Simulation summary

| Compound | Symmetry | Case | Method | Result |
|---|---|---|---|---|
| monoclinic SnGeSiS6 | Cc | external pressure of 3 GPa | DFT-PBE | longest Si–neighbour distance in the first coordination sphere 2.162 Å; volume change -11.50 % |
| orthorhombic ordered Ta0.5Nb0.5Si0.5Ge0.5 | Pmm2 | external pressure of 6 GPa | DFT-PBEsol | longest Si–neighbour distance in the first coordination sphere 3.169 Å; volume change -3.154 % |
| monoclinic ordered Sn0.5Si2.5C | Cm | (001)-plane biaxial strain: +1.5% | DFT-r2SCAN | longest Si–neighbour distance in the first coordination sphere 2.395 Å; strain perpendicular to the (001) plane -0.951 % |
| monoclinic In4SiO8 | C2/m | external pressure of 3 GPa | DFT-r2SCAN | longest Si–neighbour distance in the first coordination sphere 1.695 Å; volume change -4.095 % |
| GeSi2 | C2/c | -3.6% biaxial strain in the (001) plane | DFT-PBE | longest Si–neighbour distance in the first coordination sphere 2.422 Å; strain perpendicular to the (001) plane 1.260 % |
| Gd2GeSi | Amm2 | -0.8% biaxial strain in the (001) plane | DFT-PBEsol | longest Si–neighbour distance in the first coordination sphere 2.539 Å; strain perpendicular to the (001) plane 0.355 % |
| orthorhombic VTiSi2 | Cmmm | - | DFT-r2SCAN | longest Si–neighbour distance in the first coordination sphere 2.863 Å |
| orthorhombic ordered Sn0.1Si0.4Ge0.5 | Imm2 | (001)-plane biaxial strain: -1% | DFT-r2SCAN | longest Si–neighbour distance in the first coordination sphere 2.417 Å; strain perpendicular to the (001) plane 0.722 % |
| orthorhombic ZrTaSiGe | Pmmm | external pressure of 4 GPa | DFT-PBE | longest Si–neighbour distance in the first coordination sphere 2.689 Å; volume change -2.764 % |
| orthorhombic Ti3VSi4 | Pmmm | +1.2% uniaxial strain parallel to [100] | DFT-PBEsol | longest Si–neighbour distance in the first coordination sphere 2.825 Å; mean strain normal to the load axis -0.447 % |
| C54 TiSi2 | - | -2.4% uniaxial strain parallel to [010] | DFT-PBE | longest Si–neighbour distance in the first coordination sphere 2.786 Å; mean strain normal to the load axis 0.165 % |
| orthorhombic ZnSiN2 | Pna21 | +3% uniaxial strain along [010] | DFT-PBE | longest Si–neighbour distance in the first coordination sphere 1.773 Å; mean strain normal to the load axis -0.745 % |
| monoclinic In2Si2O7 | C2/m | (001)-plane biaxial strain: +2% | DFT-PBEsol | longest Si–neighbour distance in the first coordination sphere 1.648 Å; strain perpendicular to the (001) plane -2.204 % |
| orthorhombic Ru5Si3 | Pbam | - | DFT (LDA) | longest Si–neighbour distance in the first coordination sphere 3.059 Å |
| FeB-type HfSi | - | (001)-plane biaxial strain: +0.5% | DFT-PBEsol | longest Si–neighbour distance in the first coordination sphere 2.877 Å; strain perpendicular to the (001) plane -0.263 % |
| SrHg2Si2 | Imm2 | -2.4% biaxial strain in the (001) plane | DFT-PBE | longest Si–neighbour distance in the first coordination sphere 2.719 Å; strain perpendicular to the (001) plane 1.594 % |
| monoclinic ordered Ge0.5Si0.5O2 | P2_1/c | +2% uniaxial strain parallel to [001] | DFT-PBE | longest Si–neighbour distance in the first coordination sphere 1.883 Å; mean strain normal to the load axis -0.498 % |
| GeSiCSn | Pmn21 | +1.5% uniaxial strain along [100] | DFT-PBEsol | longest Si–neighbour distance in the first coordination sphere 1.888 Å; mean strain normal to the load axis -0.410 % |
| orthorhombic NiSi | Pmmn | - | DFT-PBEsol | longest Si–neighbour distance in the first coordination sphere 2.367 Å |
| ZnSiO3 | Ibam | -1.2% uniaxial strain along [001] | DFT-PBE | longest Si–neighbour distance in the first coordination sphere 1.636 Å; mean strain normal to the load axis 0.598 % |
| orthorhombic PtSi | - | (001)-plane biaxial strain: +1% | DFT-PBE | longest Si–neighbour distance in the first coordination sphere 2.917 Å; strain perpendicular to the (001) plane -0.904 % |
| monoclinic ordered Sn0.0625Si0.25Ge0.6875 | Pm | (010)-plane biaxial strain: +2% | DFT-r2SCAN | longest Si–neighbour distance in the first coordination sphere 2.594 Å; strain perpendicular to the (010) plane -0.752 % |
| orthorhombic ordered Si2.5Ge0.5C2 | Imm2 | - | DFT-r2SCAN | longest Si–neighbour distance in the first coordination sphere 1.949 Å |
| monoclinic LuYNi4Si4 | C2/m | (001)-plane biaxial strain: -0.75% | DFT-PBEsol | longest Si–neighbour distance in the first coordination sphere 2.365 Å; strain perpendicular to the (001) plane 0.561 % |
| orthorhombic SiO2 | C222_1 | (100)-plane biaxial strain: -3% | DFT-r2SCAN | longest Si–neighbour distance in the first coordination sphere 1.617 Å; strain perpendicular to the (100) plane -1.202 % |
| Lu2SiO5 | P21/c | -1.5% biaxial strain in the (001) plane | DFT-PBE | longest Si–neighbour distance in the first coordination sphere 1.676 Å; strain perpendicular to the (001) plane 1.531 % |
| orthorhombic TiSi | Cmmm | +1% uniaxial strain parallel to [010] | DFT-PBE | longest Si–neighbour distance in the first coordination sphere 2.854 Å; mean strain normal to the load axis -0.277 % |
| monoclinic ordered Ge0.2Si0.8 | C2/m | +1% uniaxial strain parallel to [010] | DFT-PBE | longest Si–neighbour distance in the first coordination sphere 2.418 Å; mean strain normal to the load axis -0.199 % |
| monoclinic Co3Ni2Si10 | C2/m | +1% uniaxial strain parallel to [010] | DFT-PBE | longest Si–neighbour distance in the first coordination sphere 2.714 Å; mean strain normal to the load axis -0.293 % |
| monoclinic PtNi3Ge2Si2 | Pm | (001)-plane biaxial strain: -1% | DFT-PBE | longest Si–neighbour distance in the first coordination sphere 2.764 Å; strain perpendicular to the (001) plane 1.228 % |
| SnSiO4 | P21 | +1% biaxial strain in the (001) plane | DFT-PBEsol | longest Si–neighbour distance in the first coordination sphere 1.642 Å; strain perpendicular to the (001) plane -0.529 % |
| monoclinic Ge3Si3C | Cm | +2% uniaxial strain parallel to [001] | DFT-PBEsol | longest Si–neighbour distance in the first coordination sphere 2.453 Å |